Calculated properties

Compound, Symmetry, Theory, Formation energy [eV per atom]
MoCuSi2, P4/nmm, r²SCAN, -0.31